Simulation summary

1. Cs₃Se₃TaTe in Cmc2₁, constrained to the Rb₃TaSe₃Te lattice: HSE06 mean distance to the closest neighbouring atom 2.820 angstrom, average distance from the Cs site to the atoms in its nearest-neighbour shell 3.833 angstrom
2. AuCu₂La in R3m: BLYP V/N 21.7 Å³ per atom
3. AsCdPbSb in I2₁2₁2₁: HSE06 (remark: doubtful: it includes the strain energy of another functional's geometry) formation energy per atom 0.00 eV atom⁻¹
4. C6Br6 in P21/c, on the lattice of C6I6: r²SCAN+D3(BJ) (remark: doubtful) hole conductivity effective mass (directional harmonic mean) 2.794 m₀
5. Al₅Ru₂Ti in Pmmm: PBEsol lowest optical phonon frequency at Γ (imaginary shown as negative) -85.01 cm⁻¹
6. Cs₂I₆Po in Fm-3m, biaxially strained by +4.5% in the (110) plane: HSE12 calculated min. direct gap 2.754 eV
7. As₄LaSc₃Te₄ in Pm: SCAN (remark: doubtful: it includes the strain energy of another functional's geometry) formation energy per atom -1.16 eV atom⁻¹
8. Mg₂Se₄Sn in I-42m: HSE06 V/N 29.1 Å³ per atom
9. NaLuCo4O8 in F-43m: r²SCAN mass density 6.448 g cm⁻³, mean distance to the closest neighbouring atom 1.946 angstrom, cell length a 8.333 angstrom, average Lu-site bond length (4 nearest neighbors) 2.071 angstrom
10. Ge₄HfPt₄Zr₂ in Immm: HSE06 V/N 17.0 Å³ per atom
11. CdMg₂O₆Sn₃ in Cm: vdW-DF2 V/N 19.7 Å³ per atom
12. CuIn₂KSe₄ in I-42m: r²SCAN formation energy per atom -0.69 eV atom⁻¹
13. Be₂MgTe₆Zn₃ in P3m1: PBEsol+D3(BJ) hole conductivity effective mass (directional harmonic mean) 0.303 m₀
14. AlAs₄In₄P in Cm, biaxially strained by -1% in the (001) plane: SevenNet-l3i5+D3(BJ) (machine-learned potential) V/N 26.4 Å³ per atom
15. Ga2Al3As4Sb in Imm2: r²SCAN cell length a 4.087 angstrom, b 4.087 angstrom, lattice constant c 28.80 angstrom, mass density 4.433 g cm⁻³, mean distance to the closest neighbouring atom 2.485 angstrom
16. In₆IrO₁₂ in R-3, +1% [0001] uniaxial strain: LDA calculated energy band gap 0.00 eV
17. AgAlBa₂ in R3m: r²SCAN V/N 43.3 Å³ per atom
18. PY in Fm-3m: AM05 density of states within about 0.2 eV of the Fermi energy 0.115 states/eV per atom
19. C₃Zr₂ in Cmcm, constrained to the Zr₂B₃ lattice: LDA density of states within about 0.2 eV of the Fermi energy 0.283 states/eV per atom
20. CaP₂Pd₄Si₂Y in P4mm, +3% [110] uniaxial strain: PBEsol V/N 16.6 Å³ per atom
21. C9H10N2 in P21: HISS calculated min. direct gap 5.577 eV, hole conductivity effective mass (directional harmonic mean) 2.934 m₀
22. MgFePd6 in P4/mmm: r²SCAN magnetization M 0.59 μB/atom
23. PbSeSnTe in R3m: rVV10 calculated min. direct gap 0.232 eV
24. In2Al3P4Sb in Imm2: DD-r²SCANH calculated energy band gap 1.81 eV